DFT results

Formula	Space group	System	Method	Remark	Result
otherwise H-terminated Ge(110)	-	reaction GeH3C4H9(g) → GeH2C4H9* + H* (dissociative adsorption) at two bonded surface atoms (bare Ge and bare Ge), in-plane supercell area 1.36 nm²	RPBE//r2SCAN+rVV10	not checked against measurements	adsorption energy before reaction (negative if bound) 0.25 eV; E_rxn (product vs. separated reactants) -0.71 eV
(0001) face of titanium with one boron atom incorporated substitutionally in its first atomic layer	-	-	RPBE on rescaled rev-vdW-DF2 geometries	the same calculation in rev-vdW-DF2 missed its lab check on pure metals; magnetic, but relaxed without spin	substitutional incorporation energy (B source: gaseous BH₃ minus 3/2 H₂, Ti sink: crystalline Ti) -0.76 eV; E_seg (vs. equivalent site 4.5 Å deep, negative when this site is preferred) -0.62 eV
amorphous InGaZnO4	-	O atom (bonded to 1 In, 1 Ga and 1 Zn at 1.84 to 2.15 Å), defect-free, quenched sample 1	r²SCAN	such values missed their lab check; a learned potential made the glass	C_Q(¹⁷O) 4.85 MHz; asymmetry ηQ of the quadrupole coupling tensor 0.65
α-cristobalite SiO2(101) with 4.9 single silanols per nm²	-	surface O atom (bonded to Si, and to Si of the adsorbate; level with the adsorbate-free surface's top heavy atom) beside the adsorbed product of the step O-H* + SiMe3(NC4H8) → O-SiMe2(NC4H8)* + CH4, coverage 0.61 per nm²	r2SCAN ΔSCF on r2SCAN+rVV10 geometries	its lab check passed, but had no case like this; the product may have lower forms	O 1s BE (vs. E_vac of the adsorbate-free surface, one-point calibration to experiment) 537.65 eV; binding energy offset of the oxygen 1s photoemission peak from the substrate's own peak -0.32 eV; O 1s XPS shift due to initial-state effects, measured from the substrate's own peak -0.24 eV; O 1s final-state shift vs. the substrate line -0.08 eV
otherwise clean Si0.75Ge0.25(001)-2×1, strained to the lattice of Si (−1.0%)	-	reaction H* + H* → H2(g) (recombinative desorption) at neighbouring atoms of two dimers in one row (Si-H and Si-H), 2.36 nm² cell	transition-state theory on HSE06-D3(BJ)//r2SCAN+rVV10	r2SCAN+rVV10 missed its lab check on barriers; one random arrangement of the alloy	common logarithm of the reaction rate constant over the barrier (s⁻¹) at T = 400 °C -0.4; common logarithm of the reaction rate constant over the barrier (s⁻¹) at T = 600 °C 2.8; common logarithm of the reaction rate constant over the barrier (s⁻¹) at T = 800 °C 4.8; common logarithm of the reaction rate constant over the barrier (s⁻¹) at T = 1000 °C 6.1
amorphous InGaZnO_x (In/Ga/Zn molar ratio 1/2/1)	-	O atom (bonded to 1 In and 2 Ga; 2.71 Å from the defect) at an O vacancy holding one H (charge +1; as H on metal; the missing O was bonded to 1 In, 2 Ga and 1 Zn; nearest metals Zn at 1.9 Å, In at 2.0 Å, Ga at 2.4 Å, Ga at 2.9 Å and Ga at 3.2 Å)	r²SCAN	not checked against measurements; a learned potential made the glass; includes a lasting rearrangement of the glass; without the cell's charged background, about 0.2 eV higher per unit of positive charge; with the core hole its sign may differ	ΔEB(O 1s, initial state) with respect to the pristine-film O average 0.07 eV; O 1s binding energy shift without final-state effects, relative to the same atom in the absence of the defect -0.11 eV
the gas-phase ion-pair formation e⁻ + TeMe2 → TeMe⁻ + CH3⁺ + e⁻	-	-	PBE0-D3(BJ)//ωB97X-D3(BJ)	not checked against measurements	minimum energy thermochemically required for the reaction at 0 K 10.58 eV
molybdenum	Im3̄m, #229	Fe_Mo at the unstable stacking fault along the 1/2[11̄1] slip path on (110)	r²SCAN	-	μ(Fe) at the nearest site to the fault plane 2.82 μB; m_Fe away from the fault (bulk-like site) 2.89 μB
β-Si3N4(0001) with 6.0 NH2 and 6.0 NH per nm²	-	band of the scissor of NH2 bonded to Si (3 modes per cell) at the reacting site before the step N-H* + Hf(OMe)4 → N-Hf(OMe)3* + MeOH, 1.5 nm² cell	rev-vdW-DF2	not checked against measurements	IR intensity per cell with the field normal to the surface 87 km/mol
SiI₂OCH(CH₂N(CH₃)₂)(CH₃)* → SiI₂* + dmap* on the Ni/Si-terminated NiSi(111) surface	-	dmap: 1-dimethylamino-2-propoxide	harmonic transition-state theory on r2SCAN+rVV10//rev-vdW-DF2	the same calculation in rev-vdW-DF2 missed its lab check on barriers	log₁₀ of the forward rate constant kf (s⁻¹) at 200 °C 6.3; log₁₀ of the forward rate constant kf (s⁻¹) at 300 °C 7.4; log₁₀ of the forward rate constant kf (s⁻¹) at 400 °C 8.2
defect complex of Sn_Ga and H near the interface of amorphous Al₂O₃ on amorphous InGa₃Zn₂O₈	-	z = 6.3 Å into amorphous InGa₃Zn₂O₈, with z = 0 at interface 1	HSE06	one site in one model; shallow levels aren't counted; includes a wider rearrangement of the stack; its depth differs with its charge	lowest-formation-energy charge state across the whole amorphous InGa₃Zn₂O₈ band gap 2 e
calcium diantimonide	P2₁/m, #11	r2SCAN-optimized geometry with lattice parameters b < a < c	r2SCAN + Boltzmann transport with a constant mean free path	this method missed its lab check; without dispersion, so weakly bound layers or chains may lie too far apart; the bands' parts of the mean Hall coefficient nearly cancel, so unequal scattering could change even its sign; so anisotropic that a polycrystal's value can lie far from the mean	apparent carrier density 1/(e·abs(⟨RH⟩)) at 295 K 0.750 ×10²² cm⁻³; Hall mobility at 295 K divided by the mean free path in nm 1.20 cm2/V·s
an isolated pair of neutral O and Pb atoms	-	lowest electronic state found, the interaction energy over the bare nuclei's repulsion	scalar-relativistic r2SCAN	not checked against measurements	screening function at an interatomic distance of 0.2 Å 0.218; screening function at an interatomic distance of 0.25 Å 0.169; screening function at an interatomic distance of 0.3 Å 0.132; screening function at an interatomic distance of 0.35 Å 0.104; screening function at an interatomic distance of 0.4 Å 0.0832; screening function at an interatomic distance of 0.45 Å 0.0676
isolated Zn⁰–Lu⁰ atom pair	-	lab energies for Lu on stationary Zn, classical scattering off the repulsive wall of the lowest electronic state found	scalar-relativistic r2SCAN	not checked against measurements	nuclear stopping power per unit atomic number density at 368 eV 626 eV Å²; nuclear stopping power per unit atomic number density at 1103 eV 1200 eV Å²; nuclear stopping power per unit atomic number density at 3676 eV 2300 eV Å²; nuclear stopping power per unit atomic number density at 11028 eV 3890 eV Å²
molybdenum disilicide	I4/mmm, #139	Sn_Mo	optB86b-vdW on r2SCAN geometries	not checked against measurements; may not be converged with the cell's size	heat of solution of tin (references: bulk Sn and bulk Mo) 5.87 eV
SeF₄⁻ formation by gas-phase elimination of atomic F from SeF₅⁻	-	-	ωB97M-V//ωB97X-D3(BJ)	not checked against measurements	0 K dissociation energy 4.15 eV
hydroxylated monoclinic HfO₂(1̄11) surface with 2.3 terminal and 2.3 bridging OH groups per nm²	-	HfCl4 adsorbed, in-plane cell area 1.31 nm²	transition-state theory on ωB97M-V//r2SCAN+rVV10	not checked against measurements	Ea(molecular desorption, 250 °C) in the Arrhenius rate law 3.09 eV; log10(k_des/s⁻¹) for molecular desorption at 150 °C -19.1; log10(k_des/s⁻¹) for molecular desorption at 250 °C -12.0; log10(k_des/s⁻¹) for molecular desorption at 350 °C -7.3; log10(k_des/s⁻¹) for molecular desorption at 450 °C -3.9
amorphous Al₂O₃ with 7.2 OH/nm²	-	reaction OH* + pyrrole → NC4H4* + H2O, at a gas pressure of 10 Pa, in a 1.11 nm² simulation cell	transition-state theory on ωB97M-V//r2SCAN+rVV10	r2SCAN+rVV10 missed its lab check on sticking probabilities; one patch of a glass that a learned potential made; other bonds change too; the slab has a lower form	lg(k_rev/s⁻¹), T = 250 °C 11.6; log10 of the probability of reaction per gas-surface collision at 250 °C -10.1
SiH₂F(ads) → SiHF(ads) + H(ads) on Si-terminated TaSi₂(101̄2)	-	-	RPBE//rev-vdW-DF2	the surface itself rearranges	ETS − EIS, with the adsorbed reactant as initial state 0.32 eV
HF-mediated Si–N bond cleavage in the Si(OH)₂F-NHSiH₃ cluster model of SiN_x in water	-	3 extra explicit H2O, [etchant] = 1 M, associative pathway	ωB97M-V/SMD//B3LYP-D4	this method missed its lab check; the change with temperature is unreliable; ωB97M-V's Si-N barriers are far below those from measured etch rates	largest free energy barrier at 80 °C measured from the reactants or any preceding minimum 51.5 kJ/mol; base-10 logarithm of the per-bond Eyring rate in s⁻¹ at 80 °C and an etchant concentration of 1 mol L⁻¹ 5.2
gas-phase Si₂H₆ activation by Pt(PF₃)₃ through oxidative addition to yield Pt(SiH₃)₂(PF₃)₃	-	-	ωB97X-D3(BJ)	the path may end in a higher isomer of the product	internuclear distance R(Si–Si) of the broken bond in the product structure 4.87 Å; product Mayer bond order (MBO) for the broken Si–Si bond 0.14; Pt-Si distance (shorter new bond in the product) 2.43 Å; Pt-Si Mayer bond order (shorter new bond in the product) 0.79; Pt-Si distance (longer new bond in the product) 2.44 Å; Pt-Si Mayer bond order (longer new bond in the product) 0.68
atomic ruthenium adsorbed on the Al-terminated (100) surface of RuAl with 5.6 preadsorbed CH₃ per nm²	-	slab cell with a surface area of 1.07 nm²	r2SCAN+rVV10//rev-vdW-DF2	the same calculation in rev-vdW-DF2 missed its lab check on clean surfaces	formation energy, Ru(s) reference 1.15 eV; change in E_ads with respect to the pristine surface (positive = less strongly bound) -0.68 eV
otherwise H-covered Si(001)-2×1	-	band of the antisymmetric B-H stretch of BH2 bonded to two Si (one mode per cell) at the reacting site after the step B2H6(g) → BH3* + BH3(g) (at the two atoms of one dimer (bare Si and bare Si)), 2.4 nm² cell	PBEsol	the product may have lower forms	harmonic vibrational wavenumber ν̃ 2546 cm-1
rutile TiO2	P42/mnm	Nb on Ti's site	HSE06	-	closest niobium–oxygen distance, charge state +1 1.95 Å; Nb off-site displacement, q = +1 0.01 Å; closest niobium–oxygen distance, charge state 0 1.91 Å; Nb off-site displacement, q = 0 0.05 Å